{"formula": "HfRuIrAl", "sg": "F-43m", "xc": "rev-vdW-DF2", "bulk elastic modulus [GPa]": 221}